Computed values

hexagonal La2O3 in P-3m1, Pd on La's site, in the growth that favours it most / r²SCAN with HSE06 band edges (remark: further charges may be stable) / energy of formation for net charge +3 with the electron chemical potential at the VBM: -1.21 eV / energy of formation for net charge +2 with the electron chemical potential at the VBM: -0.34 eV / energy of formation for net charge +1 with the electron chemical potential at the VBM: 0.54 eV
monoclinic Bi6HfO16P2 in C2, no. 5, Bi-on-Hf antisite defect (Bi_{Hf}), in the growth regime where the defect forms most readily / r²SCAN with HSE06 band edges / energy of formation for net charge +1 with the electron chemical potential at the VBM: -0.64 eV / energy of formation for net charge -1 with the electron chemical potential at the VBM: 2.44 eV / energy of formation for net charge -2 with the electron chemical potential at the VBM: 6.61 eV / energy of formation for net charge -3 with the electron chemical potential at the VBM: 10.47 eV
CaMgGe in Pnma, interstitial Ca, in the growth that favours it most / r²SCAN with HSE06 band edges (remark: further charges may be stable) / energy of formation for net charge +2 with the electron chemical potential at the VBM: 2.99 eV / energy of formation for net charge +1 with the electron chemical potential at the VBM: 3.23 eV / energy of formation for net charge 0 with the electron chemical potential at the VBM: 3.51 eV
chalcopyrite Ga0.5Al0.5N, Ga-site Mn (Mn_{Ga}), in the growth regime where the defect forms most readily / r²SCAN with HSE06 band edges / energy of formation for net charge +2 with the electron chemical potential at the VBM: -1.19 eV / energy of formation for net charge +1 with the electron chemical potential at the VBM: -0.14 eV / energy of formation for net charge 0 with the electron chemical potential at the VBM: 1.44 eV
monoclinic CuNb3O8 in P21/c, no. 14, Cu-site Mg (Mg_{Cu}), in the growth regime where the defect forms most readily / r²SCAN with HSE06 band edges (remark: further charges may be stable) / energy of formation for net charge +1 with the electron chemical potential at the VBM: -0.43 eV / energy of formation for net charge 0 with the electron chemical potential at the VBM: 1.11 eV
baddeleyite-type TiO2 in P21/c, F on O's site, site 4e at 0.44 0.18 0.65, in the growth that favours it most / r²SCAN with HSE06 band edges (remark: further charges may be stable) / energy of formation for net charge +1 with the electron chemical potential at the VBM: -2.76 eV / energy of formation for net charge 0 with the electron chemical potential at the VBM: 0.68 eV
tetragonal lanthanum oxyfluoride in P4/nmm, no. 129, La-site Co (Co_{La}), in the growth regime where the defect forms most readily / r²SCAN with HSE06 band edges / energy of formation for net charge +1 with the electron chemical potential at the VBM: -0.41 eV / energy of formation for net charge 0 with the electron chemical potential at the VBM: 1.19 eV
cubic BaZrO3 in Pm-3m, interstitial Ba, in the growth that favours it most / r²SCAN with HSE06 band edges / energy of formation for net charge +2 with the electron chemical potential at the VBM: -0.59 eV
HgCdO2 in C2/m, interstitial Cd, in equilibrium with the phases into which the crystal would decompose / r²SCAN with HSE06 band edges (remark: further charges may be stable; The perfect crystal gains by a distortion that a defect or a carrier set off in the larger supercell, so it is probably unstable at 0 K, and these numbers are for the undistorted form) / energy of formation for net charge +2 with the electron chemical potential at the VBM: 0.54 eV
Aurivillius-phase strontium bismuth niobate in Cmc21, no. 36, Nb vacancy (V_{Nb}), in the growth regime where the defect forms most readily / r²SCAN with HSE06 band edges / energy of formation for net charge +1 with the electron chemical potential at the VBM: 4.60 eV / energy of formation for net charge 0 with the electron chemical potential at the VBM: 5.37 eV / energy of formation for net charge -1 with the electron chemical potential at the VBM: 6.71 eV / energy of formation for net charge -2 with the electron chemical potential at the VBM: 8.50 eV / energy of formation for net charge -4 with the electron chemical potential at the VBM: 12.59 eV / energy of formation for net charge -5 with the electron chemical potential at the VBM: 13.89 eV
Nb9O21(PO4) in I-4, interstitial Nb, in the growth that favours it most / r²SCAN with HSE06 band edges (remark: further charges may be stable; By its imaginary polar vibration the perfect crystal would distort at 0 K, and these numbers are for the undistorted form) / energy of formation for net charge +5 with the electron chemical potential at the VBM: -14.50 eV / energy of formation for net charge +4 with the electron chemical potential at the VBM: -11.45 eV / energy of formation for net charge +3 with the electron chemical potential at the VBM: -7.92 eV
pyrope (Al2Mg3O12Si3), Al-site Ti (Ti_{Al}), in the growth regime where the defect forms most readily / r²SCAN with HSE06 band edges / energy of formation for net charge 0 with the electron chemical potential at the VBM: 0.95 eV
brannerite-type magnesium metavanadate, vanadium-site Si (Si_{V}), in the growth regime where the defect forms most readily / r²SCAN with HSE06 band edges / energy of formation for net charge +2 with the electron chemical potential at the VBM: 0.21 eV / energy of formation for net charge 0 with the electron chemical potential at the VBM: 2.64 eV / energy of formation for net charge -1 with the electron chemical potential at the VBM: 4.29 eV
wolframite-type magnesium molybdate, Mo-site Nb (Nb_{Mo}), in the growth regime where the defect forms most readily / r²SCAN with HSE06 band edges / energy of formation for net charge 0 with the electron chemical potential at the VBM: 1.84 eV / energy of formation for net charge -1 with the electron chemical potential at the VBM: 2.97 eV
tetragonal AgKO in I4/mmm, no. 139, O-site Cl (Cl_{O}), in the growth regime where the defect forms most readily / r²SCAN with HSE06 band edges / energy of formation for net charge +1 with the electron chemical potential at the VBM: 0.90 eV
Ca2BiVO6 in Cmc21, Mo on V's site, in the growth that favours it most / r²SCAN with HSE06 band edges / energy of formation for net charge +1 with the electron chemical potential at the VBM: -1.67 eV / energy of formation for net charge 0 with the electron chemical potential at the VBM: 1.19 eV / energy of formation for net charge -1 with the electron chemical potential at the VBM: 4.84 eV
monoclinic gallium niobate in C2/m, no. 12, Ga-on-Nb antisite defect (Ga_{Nb}), in the growth regime where the defect forms most readily / r²SCAN with HSE06 band edges / energy of formation for net charge +2 with the electron chemical potential at the VBM: 1.14 eV / energy of formation for net charge +1 with the electron chemical potential at the VBM: 2.01 eV / energy of formation for net charge -1 with the electron chemical potential at the VBM: 5.39 eV / energy of formation for net charge -2 with the electron chemical potential at the VBM: 7.72 eV
monoclinic Ag2CdGeSe2Te2 in C2, no. 5, Ge-site Mn (Mn_{Ge}), in the growth regime where the defect forms most readily / r²SCAN+rVV10 with HSE06 band edges (remark: further charges may be stable) / energy of formation for net charge 0 with the electron chemical potential at the VBM: 1.37 eV
orthorhombic strontium stannate in Pnma, no. 62, Sn-site Sb (Sb_{Sn}), in the growth regime where the defect forms most readily / r²SCAN with HSE06 band edges (remark: further charges may be stable) / energy of formation for net charge 0 with the electron chemical potential at the VBM: 0.67 eV
orthorhombic Ba2BiMgSb in Cmc21, no. 36, Bi-on-Sb antisite defect (Bi_{Sb}), in the growth regime where the defect forms most readily / r²SCAN+rVV10 with HSE06 band edges / energy of formation for net charge 0 with the electron chemical potential at the VBM: -0.01 eV
tetragonal AgCuIn2S4 in I-42m, no. 121, Cu-site Mn (Mn_{Cu}), in the growth regime where the defect forms most readily / r²SCAN with HSE06 band edges (remark: further charges may be stable) / energy of formation for net charge +1 with the electron chemical potential at the VBM: -0.47 eV
titanite-type AlCaO5Ta, Ta-on-Al antisite defect (Ta_{Al}), in the growth regime where the defect forms most readily / r²SCAN with HSE06 band edges (remark: further charges may be stable) / energy of formation for net charge 0 with the electron chemical potential at the VBM: 1.69 eV
CaFe2O4-type strontium scandate, Sc-site Fe (Fe_{Sc}), Wyckoff position 4c at (0.07, 0.25, 0.39), growth conditions giving the defect its lowest formation energy / r²SCAN with HSE06 band edges (remark: further charges may be stable) / energy of formation for net charge +2 with the electron chemical potential at the VBM: -1.93 eV / energy of formation for net charge +1 with the electron chemical potential at the VBM: -0.79 eV
monoclinic indium antimonate in P21/c, no. 14, Sb-site W (W_{Sb}), in the growth regime where the defect forms most readily / r²SCAN with HSE06 band edges (remark: further charges may be stable) / energy of formation for net charge +1 with the electron chemical potential at the VBM: -2.50 eV / energy of formation for net charge 0 with the electron chemical potential at the VBM: 0.22 eV